Calculated properties

interstitial H near the SiO2/GaN(1-100) interface (0.1 Å into the amorphous SiO2 from interface 1, bonded to 1 N at charge +1, bonded to 1 N at charge -1) was studied in HISS (remark: one site in one model; the H stays a proton, with its electrons on the stack's own atoms; the same calculation in HSE06 missed its lab check), where its transition level above valence band of GaN (0/-1) equals 3.49 eV. Within HISS, Ga vacancy (V_Ga) near the heterojunction of pseudomorphic Al0.25Ga0.75N with GaN(0001) (3.5 Å into the Al0.25Ga0.75N from interface 2, the N face, (000-1), of GaN against Al0.25Ga0.75N, at a site bonded to 4 N) (remark: one site in one model; the same calculation in HSE06 missed its lab check) is found to have a transition level above valence band of GaN (0/-1) of 1.61 eV, a transition level above valence band of GaN (-1/-2) of 2.12 eV and a transition level above valence band of GaN (-2/-3) of 2.59 eV. Within HISS, N on O's site near the interface of Al2O3 on GaN(0001) (1.1 Å into the amorphous Al2O3 from interface 1, the Ga face, (0001), of GaN against Al2O3, at a site bonded to 2 Al + 1 Ga) (remark: one site in one model; includes a wider rearrangement of the stack; its depth differs with its charge; the same calculation in HSE06 missed its lab check) is found to have a transition level above valence band of GaN (+2/0) of 0.62 eV. Within DFT-r2SCAN, interstitial H near the HfO2/GaN(0001) interface (2.5 Å into the GaN from interface 1, the Ga face, (0001), of GaN against HfO2, bonded to 1 N at charge +1, bonded to 3 Ga at charge -1) (remark: one site in one model; the same calculation in HSE06 missed its lab check) is found to have a transition level above valence band of GaN (+1/-1) of 2.24 eV.